Computed values

HSE06 hybrid DFT predicts that InB4N3P2 [Imm2] has a computed direct gap Eg,dir of 1.856 eV.